First-principles data

formula & symmetry & theory & optical reflectivity R at 450 nm [%] & optical reflectivity R at 550 nm [%] & optical reflectivity R at 633 nm [%] & optical reflectivity R at 650 nm [%] \\
\hline
Np$_{3}$Se$_{4}$ & No. 220 & r2SCAN & 25 & 26 & 29 & 30 \\
Ca2CuZn7 & P-4m2 & r2SCAN & 71 & 83 & 84 & 84 \\
MgNiRh4Ga2 & P4/mmm & r2SCAN & 54 & 57 & 58 & 59 \\
RuRhZnGe & No. 216 & r2SCAN & 50 & 50 & 44 & 43 \\